Crystal  Space group  Case  Functional  Remark  ΔE_f [eV]
Ti-Co-Pd compound Ti₄Co₃Pd  R3̄m, No. 166  neutral point defect Co(Pd), 32-atom cell, from the pure elements  vdW-DF-cx  doubtful: it includes the strain energy of another functional's geometry  0.25
strontium silver sulfide (SrAg₂S₂)  I4₁/amd, No. 141  neutral point defect Vac(Sr), 30-atom cell, from the pure elements  PET-OMat-S (machine-learned potential)  -  5.96
wurtzite aluminum arsenide  -  neutral point defect Alᵢ, 48-atom cell, As-rich  TPSS  doubtful: it includes the strain energy of another functional's geometry  4.32
C₂HfSi  P3m1, No. 156  neutral point defect Si(Hf) (site 3 of 4), 48-atom cell, from the pure elements  LDA  doubtful: it includes the strain energy of another functional's geometry  0.84
NbW2ReSe8  Imm2  neutral Re-on-Se antisite (site 1 of 4), 24-atom cell, from the pure elements  MACE-MPA-0 (machine-learned potential)  doubtful: it includes the strain energy of another functional's geometry  4.77
Ca4GaSb  P4/mmm  neutral Ga-on-Sb antisite, 24-atom cell, from the pure elements  LDA  -  2.29
As₂In₃P  P2₁, No. 4  neutral point defect Vac(As) (site 1 of 2), 24-atom cell, from the pure elements  r2SCAN  -  2.81
Mg-Au-Zn compound Mg₃Au₂Zn₂  Cmmm, No. 65  neutral point defect Au(Zn), 28-atom cell, from the pure elements  rev-vdW-DF2  doubtful: it includes the strain energy of another functional's geometry  -0.75